Computed values

* the reaction Ni(CH2CHCH2)2(g) + 12 H2O2(g) → Ni(s) + 6 CO2(g) + 5 H2(g) + 12 H2O(g): ωB97M-V with measured sublimation enthalpies (remark: this method missed its lab check) 298 K reaction enthalpy -39.61 eV